Computed values

LiBr·2H2O in P2_1/c, No. 14; r2SCAN+rVV10 shifted to the HSE06 gap; static refractive index n(0): 1.63; high-frequency dielectric constant: 2.66; index of refraction n for 589 nm light: 1.65; birefringence in the long-wavelength limit: 0.008; 589 nm birefringence: 0.010; Vd: 44